DFT results

an extra N atom in amorphous MoN, mean over cells; DFT (r2SCAN) (remark: not checked against measurements; a most stable site has a host atom moved to another place, and a lower one may have been missed; a learned potential made the glass); zero-point correction to the solution energy at the most stable site (from N2 gas) 0.02 eV
an extra O atom in amorphous Ru37Ta37N26, mean over cells; DFT (r2SCAN) (remark: not checked against measurements; a learned potential made the glass); zero-point correction to the solution energy at the most stable site (from triplet O2 gas) 0.04 eV
single H atom inserted into amorphous Ti35Si22N43, mean over cells; DFT (r2SCAN) (remark: not checked against measurements; a learned potential made the glass); zero-point correction to the solution energy at the most stable site (from H2 gas) 0.07 eV; zero-point correction to the activation energy of permeation (from H2 gas) -0.01 eV; zero-point correction to the activation energy of diffusion -0.08 eV
single O atom inserted into amorphous MoN, mean over cells; DFT (r2SCAN) (remark: not checked against measurements; a most stable site has a host atom moved to another place, and a lower one may have been missed; a learned potential made the glass); zero-point correction to the solution energy at the most stable site (from triplet O2 gas) 0.03 eV
single O atom inserted into amorphous WN, mean over cells; DFT (r2SCAN) (remark: not checked against measurements; the glass itself settled at a site, which makes this unsure; a learned potential made the glass); zero-point correction to the solution energy at the most stable site (from triplet O2 gas) 0.05 eV